DFT results

The (11-20) surface of NiAl6 (R-3m) (7.0 Å film) was studied in DFT (LDA) (remark: doubtful: it includes the strain energy of another functional's geometry), where its surface energy equals 1.31 J/m².

Within DFT (PBE), the ordered Sn0.5Ge0.5O2(100) surface (Cmmm) (9.8 Å thin film) is found to have a surface energy of 1.03 J/m².

Within DFT (PBEsol), the (11-20) surface of α-GeTe (R3m) (16.6 Å film) is found to have a surface energy of 0.35 J/m².

Within DFT (PBE), the TiNi2Al(110) surface (Fm-3m) (8.3 Å thin film) is found to have a surface energy of 1.82 J/m².

Within DFT (PBEsol), the Pd4Co2Si3(010) surface (Amm2) (10.3 Å thin film) is found to have a surface energy of 2.25 J/m².

The (11-20) surface of WC-type TaC (P-6m2) (9.1 Å film) was studied in DFT (LDA) (remark: doubtful: it includes the strain energy of another functional's geometry), where its surface energy equals 2.97 J/m². Experiment gives TaC (phase not stated) a mean surface energy of 1.29 J/m² (1373 K).

Within PET-OMAD-S (machine-learned potential), the (0001) surface of Cu2Al3 (P-3m1) (10.1 Å film) is found to have a surface energy of 1.20 J/m².

the PdNi(10-10) surface (R-3m) (4.6 Å thin film) was studied in DFT (LDA) (remark: doubtful: it includes the strain energy of another functional's geometry), where its surface energy equals 2.46 J/m².

the Si2CN4(100) surface (Aea2) (11.0 Å thin film) was studied in DFT (PBEsol), where its surface energy equals 1.32 J/m².

The (010) surface plane of lautite (CuAsS) (Pnma) (7.5 Å thin film) was studied in PBE+D3(BJ) (remark: doubtful: it includes the strain energy of another functional's geometry), where its surface energy equals 0.70 J/m².

Within PET-OMat-S (machine-learned potential), the TaW2Mo(001) surface (C2/c) (4.5 Å thin film) is found to have a surface energy of 2.82 J/m².

The (11-20) surface of Ga2AlPAs2 (P3m1) (6.0 Å film) was studied in SCAN (remark: doubtful: it includes the strain energy of another functional's geometry), where its surface energy equals 0.86 J/m².